{"compound": "LaPdZnGa2", "space_group": "I-4m2", "method": "PBEsol", "frequency of the lowest Γ-point optical mode (negative values denote imaginary frequencies) [cm⁻¹]": 31.97}
{"compound": "KIrS2", "space_group": "P-3m1", "method": "PET-MAD-S 1.6 (machine-learned potential)", "frequency of the lowest Γ-point optical mode (negative values denote imaginary frequencies) [cm⁻¹]": 92.68}
{"compound": "La3PAs2", "space_group": "Immm", "method": "SevenNet-l3i5 (machine-learned potential)", "frequency of the lowest Γ-point optical mode (negative values denote imaginary frequencies) [cm⁻¹]": 78.13}
{"compound": "Rb2TiF5", "space_group": "Immm", "method": "SevenNet-l3i5 (machine-learned potential)", "frequency of the lowest Γ-point optical mode (negative values denote imaginary frequencies) [cm⁻¹]": 64.98}
{"compound": "SnSi6C", "space_group": "Cm", "method": "PET-OMat-S (machine-learned potential)", "frequency of the lowest Γ-point optical mode (negative values denote imaginary frequencies) [cm⁻¹]": 77.20}
{"compound": "Hf5Ru4Ni", "space_group": "P4/mmm", "method": "PBEsol", "frequency of the lowest Γ-point optical mode (negative values denote imaginary frequencies) [cm⁻¹]": 46.87}
{"compound": "Zr5MoRh4", "space_group": "P4/mmm", "method": "PBEsol", "frequency of the lowest Γ-point optical mode (negative values denote imaginary frequencies) [cm⁻¹]": 44.24}
{"compound": "Mg2Zn3Al2", "space_group": "C2/m", "method": "PBEsol", "frequency of the lowest Γ-point optical mode (negative values denote imaginary frequencies) [cm⁻¹]": 56.49}
{"compound": "BaRhZn2", "space_group": "R3m", "method": "r2SCAN", "frequency of the lowest Γ-point optical mode (negative values denote imaginary frequencies) [cm⁻¹]": 37.67}
{"compound": "MgMn2O8", "space_group": "P-3m1", "method": "rVV10", "frequency of the lowest Γ-point optical mode (negative values denote imaginary frequencies) [cm⁻¹]": -43.71}
{"compound": "RhPd4Ni4", "space_group": "I4/mmm", "method": "r2SCAN", "frequency of the lowest Γ-point optical mode (negative values denote imaginary frequencies) [cm⁻¹]": 94.69}
{"compound": "KTcO3", "space_group": "P21/m", "method": "SevenNet-l3i5 (machine-learned potential)", "frequency of the lowest Γ-point optical mode (negative values denote imaginary frequencies) [cm⁻¹]": 37.13}
{"compound": "Cs2VCl4Br2", "space_group": "I4/mmm", "method": "MACE-MPA-0 (machine-learned potential)", "frequency of the lowest Γ-point optical mode (negative values denote imaginary frequencies) [cm⁻¹]": 26.53}
{"compound": "Mn4FeNi5", "space_group": "P4/mmm", "method": "PBEsol", "frequency of the lowest Γ-point optical mode (negative values denote imaginary frequencies) [cm⁻¹]": 80.56}
{"compound": "SnZrBr6", "space_group": "C2/m", "method": "MACE-MPA-0+D3(BJ) (machine-learned potential)", "frequency of the lowest Γ-point optical mode (negative values denote imaginary frequencies) [cm⁻¹]": 31.33}
{"compound": "Ir2CoPt", "space_group": "R3m", "method": "MACE-MPA-0 (machine-learned potential)", "frequency of the lowest Γ-point optical mode (negative values denote imaginary frequencies) [cm⁻¹]": 61.60}
{"compound": "Au3Ag2In", "space_group": "Pmmn", "method": "PBEsol", "frequency of the lowest Γ-point optical mode (negative values denote imaginary frequencies) [cm⁻¹]": 42.50}
{"compound": "SrAg3Ga", "space_group": "I4mm", "method": "PBEsol", "frequency of the lowest Γ-point optical mode (negative values denote imaginary frequencies) [cm⁻¹]": 11.67}
{"compound": "InAl2P2Sb", "space_group": "I-4m2", "method": "PET-OMAD-S (machine-learned potential)", "frequency of the lowest Γ-point optical mode (negative values denote imaginary frequencies) [cm⁻¹]": 68.29}
{"compound": "Fr2ScAgCl6", "space_group": "Fm-3m", "method": "PBEsol", "frequency of the lowest Γ-point optical mode (negative values denote imaginary frequencies) [cm⁻¹]": 40.17}
{"compound": "CoAu5", "space_group": "P4/mmm", "method": "r2SCAN", "frequency of the lowest Γ-point optical mode (negative values denote imaginary frequencies) [cm⁻¹]": 34.82}
{"compound": "NbV5W4", "space_group": "P4/mmm", "method": "MACE-MPA-0 (machine-learned potential)", "frequency of the lowest Γ-point optical mode (negative values denote imaginary frequencies) [cm⁻¹]": 38.35}
{"compound": "Ir3Zn", "space_group": "I4/mmm", "method": "PBEsol", "frequency of the lowest Γ-point optical mode (negative values denote imaginary frequencies) [cm⁻¹]": 138.8}
{"compound": "Ca5Ag", "space_group": "P4/mmm", "method": "PET-OMAD-S (machine-learned potential)", "frequency of the lowest Γ-point optical mode (negative values denote imaginary frequencies) [cm⁻¹]": 51.06}
{"compound": "InNiBi", "space_group": "F-43m", "method": "MACE-MPA-0 (machine-learned potential)", "frequency of the lowest Γ-point optical mode (negative values denote imaginary frequencies) [cm⁻¹]": 109.1}
{"compound": "Pt2NiCu3", "space_group": "I41/amd", "method": "MACE-MPA-0 (machine-learned potential)", "frequency of the lowest Γ-point optical mode (negative values denote imaginary frequencies) [cm⁻¹]": 63.80}
{"compound": "Cr5Ir", "space_group": "P4/mmm", "method": "PBEsol", "frequency of the lowest Γ-point optical mode (negative values denote imaginary frequencies) [cm⁻¹]": 107.6}
{"compound": "CaPdPtGe2", "space_group": "P4/nmm", "method": "PET-MAD-S 1.6 (machine-learned potential)", "frequency of the lowest Γ-point optical mode (negative values denote imaginary frequencies) [cm⁻¹]": 42.00}
{"compound": "SrB2C2", "space_group": "I4/mcm", "method": "PBEsol", "frequency of the lowest Γ-point optical mode (negative values denote imaginary frequencies) [cm⁻¹]": 143.5}
{"compound": "BaRuCoO5", "space_group": "C2/c", "method": "PET-OMat-S (machine-learned potential)", "frequency of the lowest Γ-point optical mode (negative values denote imaginary frequencies) [cm⁻¹]": -103.2}
{"compound": "BaPbCl4", "space_group": "P4/mmm", "method": "optB88-vdW", "frequency of the lowest Γ-point optical mode (negative values denote imaginary frequencies) [cm⁻¹]": 41.20}
{"compound": "La2Cr2CSi2", "space_group": "I4/mmm", "method": "SevenNet-0 (machine-learned potential)", "frequency of the lowest Γ-point optical mode (negative values denote imaginary frequencies) [cm⁻¹]": -211.2}